r²SCAN+rVV10 gives K2Cr2USe6 (space group C2/m) a chromium site moment of 2.97 μB and a uranium site moment of 2.02 μB.
DFT (r2SCAN) predicts that ReCdF6 (space group R-3) has an absolute local spin moment on Re including SOC of 1.46 μB.
DFT (r2SCAN) predicts that Rh4Sr3Sb4 (space group I-43m) has an avg. Bader charge (Sr) of 1.39 e, an avg. Bader charge (Rh) of -0.73 e and an avg. Bader charge (Sb) of -0.31 e.
DFT (r2SCAN) gives ordered LaGa0.25Al0.75 (space group Pmm2) a G-modulus of 15.9 GPa, an elastic modulus (E) of 42.5 GPa, a Poisson's ratio ν of 0.34, a crystallographic density Dx of 4.99 g/cc, a bulk modulus (K) of 44.2 GPa and an elastic anisotropy index Aᵁ of 9.6.
r²SCAN+rVV10 predicts that YLi2RbCl6 (space group R-3) has a hole effective mass in the ab plane of 2.7 m0.
DFT (r2SCAN) predicts that ZnAg2Ba2O2Se2 (space group I4/mmm) has an electron density-of-states effective mass of 0.17 m0, a conduction band effective density of states Nc at 300 K of 1.7e+18 cm^-3, an energy difference between the first and second conduction bands of 2.03 eV, a hole effective mass mp* of 0.80 m0, a valence band DOS mass of 1.8 m0 and an effective density of states at the valence band edge at 300 K of 5.8e+19 cm^-3.
r²SCAN+U predicts that Na2MgFeF7 (space group Imma) has an enthalpy of formation of -3.13 eV per atom.
DFT (r2SCAN) predicts that InCuPd6 (space group P4/mmm) has a plasma energy of 5.26 eV, a vF,rms of 4.26 ×10⁵ m/s, a ρ0 × λ of 9.20 ×10⁻¹⁶ Ω m², a ħω_p,min of 5.23 eV, a Drude plasma energy (maximum over directions) of 5.27 eV and a best-axis ρλ of 9.04 ×10⁻¹⁶ Ω m².
DFT (r2SCAN) predicts that PtCu15Zn4 (space group P4/mmm) has an unscreened free-carrier plasma energy ħω_p of 7.02 eV, a smallest principal value of unscreened ħω_p of 6.46 eV, a ħω of the lowest plasmon of 10.30 eV, a plasmonic figure of merit −ε′/ε″ at 633 nm of 1.8, a solar absorptance at zero transmittance of 20 % and a light transmittance τv of a 10 nm layer of 39 %.
DFT (r2SCAN) gives CoMn3V4 (space group Pmmm) a cobalt site moment of 1.12 μB.
r²SCAN+U predicts that Ba3YFe2O8 (space group P-3m1) has a V/N of 16.5 Å3/atom.
r²SCAN+rVV10 shifted to the HSE06 gap gives Sn2Cs3Br4Cl3 (space group Immm) an index of refraction along a at a wavelength of 589 nm of 2.23, a b-axis refractive index at 589 nm of 2.75 and a RI at 589 nm (along c) of 2.17.